Simulation summary

A neutral oxygen-site vacancy in Ru4Tl4O13 (#216) was studied in r²SCAN, where its change in total cell magnetization due to one vacancy equals 0.00 μB. Within r²SCAN, a neutral oxygen-site vacancy in InScO3 (#161) is found to have a change in total cell magnetization due to one vacancy of 0.00 μB.